Simulation summary

| compound | space group | case | theory | remark | result |
|---|---|---|---|---|---|
| Mg4ZnS5 | C2/m | neutral S vacancy (next to 5 Mg and 1 Zn), 30-atom cell | DFT (PBE) | - | mean outward shift of the defect site's first shell of neighbours -0.093 Å; largest shift of a host atom 1.240 Å |
| Pt2HfSSe5 | Cm, monoclinic | ultrathin sheet, 1-layer | vdW-DF-C09 | doubtful | ionization potential 5.58 eV |
| GeSi5N8 | Pm, monoclinic | v(N)^× (site 2 of 8), 28-site supercell, all Δμ = 0 relative to the elemental phases | PET-OMat-S (machine-learned potential) | - | formation energy 4.59 eV |
| Nb3TaC4 | Pm-3m, cubic | - | DFT-LDA | - | volume 10.8 Å³/atom |
| Al4Mg(10-11) surface | R-3m, rhombohedral | 7.6 Å thick layer | DFT (PBE) | - | surface energy 0.82 J/m2 |
| Mg2AsI | R3m, rhombohedral | - | DFT-LDA | - | calculated band gap 0.54 eV |
| AgInI2 | I4/mcm | - | DFT (PBEsol) | - | electron effective mass 0.37 m_e |
| NiCoGeSi(1 0 0) surface | P21, monoclinic | 13.7 Å thick layer | WC | doubtful: it includes the strain energy of another functional's geometry | surface energy 1.14 J/m2 |
| Sn2GeSi5 | Amm2 | neutral Si-on-Ge antisite, 32-atom cell, from the pure elements | rSCAN | doubtful: it includes the strain energy of another functional's geometry | formation energy 0.05 eV |
| Bi4SeS3Cl4 | Pm | - | HSE06@PBE | - | calculated band gap 2.32 eV |
| InGa2As3 | Cmc21 | (010) surface, 3.5 Å film | DFT (PBEsol) | - | surface energy 0.47 J/m2 |
| GeTe | - | (11-20)-oriented slab, thickness of about 13 Å, with substitution of the outermost Ge by Sn | DFT (PBE) | - | ionization potential 4.10 eV |
| NbTa2N3 | P-6, hexagonal | Zr(Ta) (3-fold site), Zr doping level: 25% | WC | - | density of states within about 0.4 eV of the Fermi level 0.138 states/eV per atom |
| Al12Mo | Im-3, cubic | - | PET-OMAD-S (machine-learned potential) | - | volume 16.4 Å³/atom |
| NiPdAl4O8 | F-43m | - | PET-OMat-S (machine-learned potential) | - | shear modulus (Hill average) 31.88 GPa; Young's modulus (Hill average) 90.30 GPa; highest zone-centre vibration of the computed cell 739.1 cm⁻¹; energy of mixing from NiAl2O4 and PdAl2O4 in the Fd-3m structure 19.65 meV/atom; Poisson's ratio (Hill average) 0.416 |
| β-Ag2Se(0 0 1) surface | - | 11.5 Å thick layer | DFT (PBEsol) | doubtful: it includes the strain energy of another functional's geometry | surface energy 0.56 J/m2 |
| hexagonal diamond Si(11-20) surface | P63/mmc, hexagonal | 9.6 Å slab, dangling bonds saturated with H | HSE06@PBE | - | electron affinity 3.17 eV |
| Sb2S3 | - | sheet | RPBE | - | ionization potential 5.42 eV |
| Mg3Pt2Al | Fd-3m | Fe substituting for Pt, 1 in 8 | DFT (PBEsol) | - | density of states within about 0.4 eV of the Fermi level 0.406 states/eV per atom; spin polarisation near the Fermi level -6.14 %; net spin moment of the cell 1.505 μB; largest spin moment on one atom 1.915 μB |
| Hf3S4Se2 | Cm, monoclinic | - | HSE06@PBE | - | calculated band gap 1.47 eV |
| TiTaSi2 | P-6m2 | (010) surface, 4.4 Å film | DFT (r2SCAN) | doubtful: it includes the strain energy of another functional's geometry | surface energy 1.92 J/m2 |
| In3AlSb3As | R3m, rhombohedral | - | MACE-MPA-0 (machine-learned potential) | - | shear modulus (Hill average) 19.13 GPa; Young's modulus (Hill average) 50.36 GPa; highest zone-centre vibration of the computed cell 298.5 cm⁻¹; energy of mixing from In4Sb3As and Al4Sb3As in the P-43m structure 1.565 meV/atom; Poisson's ratio (Hill average) 0.316; Vickers hardness (empirical estimate) 2.889 GPa |
| CdPbTe2 | R-3m, rhombohedral | - | DFT-LDA | - | density of states within about 0.4 eV of the Fermi level 0.163 states/eV per atom |
| B11 AgZr | P4/nmm, tetragonal | - | DFT (r2SCAN) | - | formation energy -0.13 eV/atom |